SnFe₂ (space group P3̄m1, #164) by rMGGAC -> net moment 1.77 μB per atom
VCsCl₆ (space group F4̄3m, #216) by GGA-PBEsol -> volume 31.4 Å³ per atom